Simulation summary

At the rev-vdW-DF2//r2SCAN+rVV10 level, the reaction PhPO3H2 → C6H6O3P* + H* (by C-H scission; PhPO3H2 = phenylphosphonic acid) on clean (110) facet of W (surface cell area 1.13 nm²) (remark: not checked against measurements) shows a final-state energy with products adsorbed, relative to reactants at infinite separation of -3.93 eV.